Compound, Space group, System, Functional, Remark, Computed band gap [eV]
La3PtTe2, I4/mmm, "(100) facet, film 6.7 angstroms in thickness", hybrid DFT (HSE06), -, 0.00
L21 MnPd2In, -, "(110) facet, film 4.5 angstroms in thickness", hybrid DFT (HSE06), -, 0.00
In3Al2P2As3, Imm2, -, HISS, -, 1.87
Hf5Pd3, P4/mmm, -, hybrid DFT (HSE06), -, 0.00
Ba3Zn2P4, C2/m, "(010) facet, film 6.5 angstroms in thickness", DFT (r2SCAN), doubtful: the gap is so narrow that the bands may be crossed or inverted, 0.08
In3GaP3Sb, Amm2, "(010) surface, 16.7 Å film", hybrid DFT (HSE06), -, 0.77
PdSiSe3, C2/m, -, r2SCANh, -, 1.74
Pd4Pt4In, I4/mmm, -, hybrid DFT (HSE06), -, 0.00
ULa2O6, P-3m1, -, HISS+SOC, -, 3.71
Ca2LaZn3, P4/mmm, -, hybrid DFT (HSE06), -, 0.00
PdNi4Cu4, I4/mmm, "(001) facet, film 3.5 angstroms in thickness", HSEsol, -, 0.00
FrHPo, Amm2, "(010) facet, film 12.5 angstroms in thickness", hybrid DFT (HSE06), -, 0.00
strontium selenite (SrSeO3), P21/m, -, DFT (r2SCAN), -, 4.16
CaSn2Te3, P-3m1, -, hybrid DFT (HSE06), -, 0.95
LaCrS3, Pnma, "(010) surface, 7.5 Å film", hybrid DFT (HSE06), -, 1.25
HfTa3C2As2, P3m1, -, HISS, -, 0.00
ScZrSi, P4/nmm, "(100) facet, film 4.0 angstroms in thickness", SOGGA, -, 0.00
TiTaMoRh, F-43m, "(110) facet, film 8.8 angstroms in thickness", hybrid DFT (HSE06), -, 0.00
FeRu3P4, C2, -, hybrid DFT (HSE06), -, 0.00
Ca3InN3, P63/m, -, hybrid DFT (HSE06), -, 1.46
Mn4Fe2Pt2PdNi, I4mm, -, N12, -, 0.00
La3RuTe, C2/m, "(010) facet, film 6.5 angstroms in thickness", DFT (PBEsol), -, 0.00
Sn3Si2GeN8, Cm, -, DFT (PBEsol), -, 1.13
Ti4Ru2NiPtBi4, I-4, -, hybrid DFT (HSE06), -, 0.95